Cl on C's site next to a vacancy of Si in 4H-SiC [P63mc] (4H polytype, charge +1, spin 1, on the hexagonal site of Si and the quasi-cubic site of C, about Cs symmetry, nucleus: C with 3 Si at 1.83 to 1.84 Å, with the most spin, mean of 2 alike) was studied in PBEsol on HSE06 geometries, where its isotropic ¹³C hyperfine coupling constant equals 44.4 MHz, its ¹³C anisotropic hyperfine parameter b (A∥ = a + 2b) equals 21.2 MHz and its spin density integrated over the atom's Voronoi cell equals 0.494 electrons.